Simulation summary

Compound & Symmetry & System & Functional & Remark & Result \\
\hline
Al(C$_{2}$H$_{5}$)$_{3}$(ads) + TiBr$_{4}$(ads) → Al(C$_{2}$H$_{5}$)$_{3}$Br(ads) + TiBr$_{3}$(ads) on Al-terminated γ-TiAl(110) & - & - & optB88-vdW//rev-vdW-DF2 & this method puts whole depositions too far uphill & reaction energy (each species adsorbed separately) 0.23 eV \\
Mo(111) with adsorbed CO & - & - & rev-vdW-DF2 & this method missed its lab check on binding energies & harmonic free energy of adsorption at 10 Pa (200 °C) -0.86 eV; harmonic free energy of adsorption at 10 Pa (300 °C) -0.62 eV; harmonic free energy of adsorption at 10 Pa (400 °C) -0.38 eV \\
Re(0001) substrate with a pseudomorphic Ti coating & - & - & rev-vdW-DF2 & the same calculation in r2SCAN+rVV10 missed its lab check on wetting & energy per atom to add monolayer 1 from the unstrained bulk metal (negative if it wets) -0.34 eV; energy per atom to add monolayer 2 from the unstrained bulk metal 0.09 eV; energy per atom to add monolayer 3 from the unstrained bulk metal 0.11 eV; change in surface energy from the first monolayer, against the bulk metal -0.81 J/m²; binding energy per atom of the first monolayer against free atoms (positive if bound) 5.72 eV; energy per atom to bury the first monolayer under the substrate's top layer 0.07 eV \\
tetragonal BaPd$_{2}$Sb$_{2}$ & I4/mmm, #139 & cell and coordinates from the r²SCAN meta-GGA & r2SCAN + Boltzmann transport with a constant mean free path & this method missed its lab check; without dispersion, so weakly bound layers or chains may lie too far apart; the bands' parts of the mean Hall coefficient nearly cancel, so unequal scattering could change even its sign & ordinary weak-field Hall coefficient at 295 K (negative if electron-like) (field along a) 1.01 ×10⁻¹⁰ m³/C; ordinary weak-field Hall coefficient at 295 K (negative if electron-like) (field along c) -0.877 ×10⁻¹⁰ m³/C; ordinary weak-field Hall coefficient at 295 K (negative if electron-like) (averaged over directions) 0.381 ×10⁻¹⁰ m³/C \\
amorphous In-Ga-Zn-O (In:Ga:Zn = 1:1:4) & - & Zn atom (bonded to 4 O; 2.73 Å from the defect) at interstitial H (charge +1; as a hydroxyl; nearest metals Zn at 2.5 Å, Zn at 2.5 Å, In at 2.6 Å, Zn at 2.7 Å and In at 2.7 Å) & LAK on r2SCAN geometries & such values missed their lab check; a learned potential made the glass; includes a lasting rearrangement of the glass & quadrupole coupling C_Q of ⁶⁷Zn -8.3 MHz \\
gas-phase dissociative ionization e⁻ + SiH(vinyl) → Si(vinyl) + H⁺ + 2 e⁻ & - & - & CCSD(T)//ωB97X-D3(BJ) & not checked against measurements & thermochemical threshold energy at 0 K 16.84 eV \\
polar Pca2₁ phase of HfO$_{2}$ with 75 cat.% Zr & - & unstressed, one Zr$_{24}$Hf$_{8}$O$_{64}$ special quasi-random structure, single-domain, long axis labelled 1, positive 3 along the polarization relative to the fluorite parent phase & HSE06 hybrid DFT & not checked against measurements & elastic constant C11 363 GPa; elastic constant C22 410 GPa; elastic constant C33 402 GPa; elastic constant C23 132 GPa; elastic constant C13 103 GPa; elastic constant C12 139 GPa \\
amorphous In-Ga-Zn-O (In:Ga:Zn = 1:1:2) & - & O atom (bonded to 1 In and 3 Zn at 1.88 to 2.14 Å), pristine structure from quench run 6 & r2SCAN meta-GGA & such values missed their lab check; a learned potential made the glass & quadrupole coupling C_Q of ¹⁷O -1.23 MHz; field-gradient asymmetry η 0.55 \\
aluminum nitride (AlN) & P6$_{3}$mc, #186 & ordered alloy with B on 1 of 2 Al sites, hexagonal wurtzite, P3m1-symmetric AlBN$_{2}$ cell with no net charge, containing pure B (0001) atomic layers, stretched along [0001], free of lateral and shear stress & r2SCAN meta-GGA & - & transverse strain (perpendicular to the load and to [2-1-10], at 15% tensile strain) -1.4 %; transverse strain (perpendicular to the load and to [2-1-10], at 16.2% tensile strain) -1.5 %; transverse strain (perpendicular to the load and to [2-1-10], at 17.5% tensile strain) -1.5 % \\
the gas-phase dissociative ionization e⁻ + Si(allyl)H3 → SiH3⁺ + allyl + 2 e⁻ & - & - & B2GP-PLYP-D3(BJ)//ωB97X-D3(BJ) & not checked against measurements & thermochemical threshold energy at 0 K 11.04 eV \\
gaseous AlH2(NHtBu)⁺ & - & doublet, cation of: (tert-butylamido)dihydridoaluminium & ωB97X-D3(BJ) & - & zero-point energy 4.113 eV \\
4H-SiC:In (P63mc, [In] = 3.0×10²¹ cm⁻³, 6.25% of C sites) & - & neutral dopant in a periodic supercell, hexagonal site with 4 Si neighbors, undoped r2SCAN lattice parameters, 3m site symmetry, without SOC & HSE06 on r2SCAN geometries & not checked against measurements; another form is close in energy, and other methods may prefer it & calculated mean energy of the second-lowest majority-spin impurity band in the gap (above the valence band edge) 1.84 eV; calculated bottom of the second-lowest majority-spin impurity band in the gap (above the valence band edge) 1.39 eV; calculated top of the second-lowest majority-spin impurity band in the gap (above the valence band edge) 2.14 eV; filling of the second-lowest majority-spin impurity band in the gap 100 %; share on In of the second-lowest majority-spin impurity band in the gap 33 %; share on In's neighbors of the second-lowest majority-spin impurity band in the gap 25 % \\
a-InGaZnO$_{4}$ cooled at a rate of 3 × 10¹² K/s & - & O atom (neighbours Ga at 1.85 Å (which has 4 O), Ga at 1.88 Å (5 O), Zn at 1.94 Å (4 O)), pristine structure from quench run 1 & r2SCAN meta-GGA & not checked against measurements; a learned potential made the glass & initial-state O 1s binding-energy shift (relative to its element's mean in the defect-free film) 0.39 eV \\
SiCl4 adsorbed on a free monolayer of MoSe2 & - & coverage 0.66 per nm², intact & rev-vdW-DF2//r2SCAN+rVV10 & not checked against measurements & adsorption energy (negative if bound) -0.35 eV \\
amorphous In-Ga-Zn-O (In:Ga:Zn = 3:1:2) & - & In atom (neighbours O at 2.03, 2.14, 2.15, 2.15 and 2.35 Å; nearest metal Zn at 3.01 Å; 2.36 Å from the defect) at an O vacancy (charge +2; the missing O was bonded to 3 In and 1 Zn; nearest metals In at 2.4 Å, In at 2.4 Å, In at 2.4 Å, Zn at 2.9 Å and In at 3.2 Å) & HSE06 ΔSCF on r2SCAN geometries & not checked against measurements; a learned potential made the glass; without the cell's charged background, about 0.2 eV higher per unit of positive charge & core-level In 3d binding-energy shift (relative to its element's mean in the defect-free film) 0.49 eV \\
an O vacancy with added 2 H near the interface of amorphous Al2O3 on amorphous InGaZn4O7 & - & 0.1 Å into the amorphous Al2O3 from interface 1 & r2SCAN meta-GGA & one site in one model; shallow levels aren't counted; the passivant doesn't stay bonded at the defect & stable charge with the Fermi level at the VBM of amorphous InGaZn4O7 4 e; stable charge with the Fermi level at the CBM of amorphous InGaZn4O7 2 e \\
reaction Ni(Cp)* → Ni* + (Cp)* on Al/Ni-terminated NiAl(110) precovered with 12.8 Al per nm² & - & lateral cell area: 0.94 nm² & rev-vdW-DF2 & this method missed its lab check on clean surfaces' barriers; the surface itself rearranges; the barrier may be too high, as the path starts above the reactants' lowest state; the saddle is mainly another motion than the bond's breaking & reverse activation barrier from the separately adsorbed products 1.14 eV \\
antimony- and nitrogen-doped TiO$_{2}$ of the α-PbO$_{2}$ type (2 Sb in place of titanium and 2 N in place of oxygen in 8 formula units) & - & minimum-energy configuration among those examined, at zero applied stress & HSE06 on r2SCAN+rVV10 geometries & the same calculation in r2SCAN+rVV10 missed its lab check; these methods wrongly put other TiO2 phases below rutile; the α-PbO2-type cell's phonons weren't tested & energy relative to the rutile phase -12.3 meV per formula unit \\
amorphous HfO$_{2}$ with 6.7 OH groups/nm² & - & C atom (bonded to 2 H and 2 C; 0.3 Å above the adsorbate-free surface's top heavy atom) of intact adsorbed BuSH, adsorbate coverage of 0.84 per nm² & r2SCAN+rVV10 & one small patch, and a learned potential made the glass & bond length C-H 1.10 Å; bond length C-C 1.52 Å \\
gaseous GeMe2I2 & - & name: diiododimethylgermane & ωB97M-V//ωB97X-D3(BJ) & - & I 5p share of the extra electron's orbital in the relaxed anion 40 %; Ge 4p share of the extra electron's orbital in the relaxed anion 27 %; Ge 4s share of the extra electron's orbital in the relaxed anion 20 %; C 2p share of the extra electron's orbital in the relaxed anion 7 %; root-mean-square radius of the extra electron's orbital in the relaxed anion 2.6 Å \\
4H-silicon carbide & - & point defect Cr$_{Si}$, 4H polytype, charge -1, spin 3/2, on the quasi-cubic site of Si, about Cs symmetry, nucleus: Si with 4 C at 1.85 to 1.89 Å, 3.08 Å from the atom with the most spin, mean of 4 alike & HSE06 hybrid DFT & the isotropic part lacks core polarization & principal ²⁹Si hyperfine value (smallest in size) -14.3 MHz; principal ²⁹Si hyperfine value (middle in size) -14.7 MHz; principal ²⁹Si hyperfine value (largest in size) -16.9 MHz \\
Si(001)-(2×1) with all other surface sites capped by H & - & reaction BH3(g) → BH2* + H* (dissociative adsorption) at the two atoms of one dimer (bare Si and bare Si), lateral cell area of 2.36 nm² & HSE06-D3(BJ)//r2SCAN+rVV10 & not checked against measurements & reaction energy (from the separated reactants to the product) -2.26 eV \\
Ge(C$_{6}$H$_{5}$O$_{7}$)(OH)$_{2}$(H$_{2}$O)⁻ (aq) & - & octahedral, singlet, ligand bound by 1 alcohol O and 2 carboxyl O, protonated at carboxyl O; ligand, in any protonation state: citrate & B3LYP-D4/C-PCM with no outer waters & - & highest harmonic wavenumber 3799 cm-1 \\
Co(Me-amd)2 adsorbed on Si-terminated CoSi2(111) & - & Me-amd: N,N'-dimethylacetamidinate & rev-vdW-DF2 & this method missed its lab check on binding energies & harmonic free energy of adsorption at 10 Pa (200 °C) -2.14 eV; harmonic free energy of adsorption at 10 Pa (300 °C) -1.75 eV; harmonic free energy of adsorption at 10 Pa (400 °C) -1.37 eV \\
amorphous-phase In$_{2}$O$_{3}$ & - & In atom (bonded to 5 O at 2.08 to 2.24 Å), pristine structure from quench run 2 & r2SCAN with semicore states & such values missed their lab check, which had only other elements; a learned potential made the glass & quadrupole coupling C_Q of ¹¹⁵In 415 MHz \\
β-silicon nitride & - & (Mg$_{Si}$ + C$_{Si}$) complex, charge -1, C1 symmetry, local vibrational mode: the 3rd highest of 3 found about its light atoms, mostly of atoms other than the defect's C, in a phonon gap & r2SCAN meta-GGA & its lab check passed, but had no case like this; further local modes may be missing; may lie within the host's longitudinal optical band & isotope shift of the harmonic wavenumber (¹³C in place of ¹²C at the defect's C) -1.9 cm-1 \\
zinc blende GaN co-doped with 12.5% Li and 12.5% Nb on the cation sites & - & zero external stress, random alloy modelled by one Ga$_{36}$Li$_{6}$Nb$_{6}$N$_{48}$ SQS & r2SCAN+rVV10 & - & effective coordination number of Ga 3.9; mean bond length of Ga 1.942 Å; effective coordination number of Nb 3.9; mean bond length of Nb 1.940 Å; effective coordination number of Li 3.7; mean bond length of Li 2.035 Å \\
beta-gallium oxide & - & (Si$_{Ga}$ + C$_{O}$) complex, charge -1, on the O site with 4 Ga at 1.87 to 2.07 Å and the Ga site with 4 O at 1.84 to 1.87 Å, atom: Ga with 1 C at 1.95 Å and 5 O at 1.97 to 2.24 Å, 2.0 Å from the defect & PBEsol ΔSCF on r2SCAN geometries & such values missed their lab check, which had only other elements & core-level Ga 2p binding-energy shift (relative to the same site in the perfect crystal) -1.10 eV; core-level Ga 2p binding-energy shift (relative to the mean over Ga's sites in the perfect crystal) -1.17 eV \\
gas-phase ion-pair formation e⁻ + MoCpMe(CO) → MoCpMe⁻ + CO⁺ + e⁻ & - & - & PBE0-D3(BJ)//ωB97X-D3(BJ) & not checked against measurements; a ground state's spin is unsure & thermochemical threshold energy at 0 K 15.36 eV \\
monoclinic (P21/c) Hf0.5Zr0.5O2 with Ce on 12.5% of the cation sites & - & stress-free, one quasi-random Hf14Zr14Ce4O64 cell & DFT (PBEsol) & not checked against measurements & energy relative to the polar Pca21 phase -29.5 meV per formula unit \\
hydroxylated m-ZrO$_{2}$($\bar{1}$11) with 4.5 bridging OH/nm² & - & reaction MoCl5 → MoCl4* + Cl* at a full inhibitor layer of bis(dimethylamino)dimethylsilane (bound by SiMe2(NMe2)2 + H* → SiC4H12N* + C2H7N; 2.3 per nm²), slab cell with a surface area of 1.33 nm² & optB88-vdW//r2SCAN+rVV10 & not checked against measurements; from a constrained structure, not a true saddle; the reference layer relaxed to a lower form & transition-state energy (relative to the separated reactants) 3.31 eV; activation barrier (from the adsorbed state) 3.88 eV; shift of the transition-state energy by the inhibitor (inhibited less uninhibited surface, each at its best site) 6.04 eV \\
gaseous Pd(O2CH) & - & name: (formato)palladium & ωB97M-V//ωB97X-D3(BJ) & - & ground-state spin multiplicity 2 \\